Si, N_Si-Oᵢ pair, charge +1, Cs symmetry, local vibrational mode: the 3rd highest of 3 | PBEsol at r²SCAN's lattice | ω_harm (64-site cell, 1 k-point): 549 cm-1
alpha-cristobalite SiO₂ (101) surface carrying 4.9 × 10¹⁴ single silanols/cm², band of the O-H stretch of weakly hydrogen-bonded OH bonded to Hf and Si (one mode per cell) at the reacting site after the step Hf-O-H* + ZrCl4 → Hf-O-ZrCl3* + HCl (earlier: HfCl4 binds at O-H and loses Cl as HCl, then H2O replaces the grafted group's Cl with OH, releasing HCl (three times)), in-plane cell area of 1.6 nm² | r²SCAN+rVV10 (remark: such values missed their lab check in r2SCAN+rVV10; the product may have lower forms) | harmonic frequency ω: 3550 cm-1 | harmonic vibrational frequency upon H-to-D isotopic substitution: 2585 cm-1
hydroxylated monoclinic HfO2(-111), with 2.3 terminal OH and 2.3 bridging OH per nm², band of the bend of OH bonded to two Hf (mixed with the skeletal bend at OH bonded to two Hf; symmetric Hf-O stretch of OH bonded to two Hf; the 5th highest in wavenumber of 5 such; 2 modes per cell) at the reacting site after the step O-H* + HfCl4 → O-HfCl3* + HCl, 1.3 nm² cell | GGA-PBEsol (remark: such values missed their lab check in r2SCAN+rVV10; the product may have lower forms; less sure, as it couples to atoms that were held) | intensity-weighted harmonic frequency ΣI_iω_i/ΣI_i: 482 cm-1
wurtzite GaN [P63mc], interstitial H next to interstitial N, charge +1, C1 symmetry, local vibrational mode: the 6th highest of 7, in a phonon gap | r²SCAN (remark: its lab check passed, but had no case like this) | harmonic frequency ω: 458 cm-1 | harmonic vibrational frequency of the deuterated defect (H → D): 446 cm-1 | localised-mode wavenumber in the harmonic approximation for ¹⁵N rather than ¹⁴N on the defect's N site: 450 cm-1 | harmonic frequency with ¹⁵N substituted for ¹⁴N at an N site 1.34 Å from the defect N atom: 455 cm-1
β-Si3N4(0001) with 6.0 NH2 and 6.0 NH per nm², band of the symmetric N-H stretch of hydrogen-bonded NH2 bonded to Hf and Si (one mode per cell) at the reacting site after the step N-H* + Hf(OMe)4 → N-Hf(OMe)3* + MeOH, 1.5 nm² cell | r²SCAN+rVV10 (remark: such values missed their lab check in r2SCAN+rVV10; the product may have lower forms) | harmonic frequency ω: 3401 cm-1 | harmonic vibrational frequency upon H-to-D isotopic substitution: 2462 cm-1
H-passivated Ge(001)-2×1, band of the twist of GeH2 bonded to two Ge (mixed with the wag of GeH2 bonded to two Ge; 2 modes per cell) at the reacting site before the step H* + H* → H2(g) (with both atoms from the first of two neighbouring top atoms that aren't dimerised (GeH-H and GeH-H); each site atom also has an outer H), in-plane cell area of 2.6 nm² | r²SCAN+rVV10 | intensity-weighted harmonic frequency ΣI_iω_i/ΣI_i: 561 cm-1 | harmonic vibrational frequency upon H-to-D isotopic substitution: 398 cm-1
4H-SiC, Hᵢ-Nᵢ pair, 4H polytype, charge +1, Cs symmetry, local vibrational mode: the 2nd highest of 5, a bend or wag of H across its bond to C | PBEsol at r²SCAN's lattice | harmonic frequency ω: 1443 cm-1
surface-hydroxylated α-Al₂O₃(0001) with bridge-bonded OH at an areal density of 15.3 nm⁻², band of the O-H stretch of OH bonded to two Al (the higher in wavenumber of 2 such; 2 modes per cell) at the reacting site before the step O-H* + O-HfCl3* → (O)2HfCl2* + HCl (earlier: HfCl4 binds at O-H and loses Cl as HCl), in-plane cell area of 1.4 nm² | r²SCAN+rVV10 (remark: such values missed their lab check in r2SCAN+rVV10) | intensity-weighted harmonic frequency ΣI_iω_i/ΣI_i: 3859 cm-1 | Morse-corrected vibrational frequency: 3672 cm-1 | harmonic vibrational frequency upon H-to-D isotopic substitution: 2810 cm-1
clean Si0.25Ge0.75(001)-2×1, band of the umbrella of GeH3 bonded to Si (one mode per cell) at the reacting site after the step GeH4(g) → GeH3* + H* (at the two atoms of one dimer (bare Si and bare Si)), in-plane cell area of 2.5 nm² | rev-vdW-DF2 (remark: the product may have lower forms) | harmonic frequency ω: 747 cm-1
monoclinic ordered Hf₀.₅Zr₀.₅O₂ [Pc, monoclinic], C_O-Sr_Hf pair, polar orthorhombic phase, Hf and Zr in alternate (001) planes, charge +4, at a 3-fold site of O, C1 symmetry, local vibrational mode: the highest of 5, mainly a stretch of O-C | RPBE at r²SCAN's lattice (remark: its lab check passed, but had no case like this; the structure changed as it relaxed) | harmonic frequency ω: 1511 cm-1